Simulation summary

Hf2Pt2S3Se5 (space group P3m1, no. 156), uniaxial strain ε = +1% along [1-100] by PET-MAD-S 1.6+D3(BJ) (machine-learned potential) => atomic volume 22 Å3/atom